{"compound": "Sn2Si3C4Ge", "space_group": "R3m", "system": "+0.5% biaxial strain in the (0001) plane", "method": "PBEsol", "strain component in the direction normal to (0001) [%]": -0.183}
{"compound": "trigonal TaSiC2", "space_group": "P3m1, trigonal", "method": "LDA", "DOS within ~0.2 eV of E_F [states/eV per atom]": 0.498, "Fermi velocity averaged over the Fermi surface [10⁵ m/s]": 3.310}